Simulation summary

| compound | functional | remark | transition-state energy relative to the separately adsorbed reactants [eV] |
|---|---|---|---|
| reaction NH* + O* → OH* + N* on Rh(100) | rev-vdW-DF2 | this method missed its lab check | 1.09 |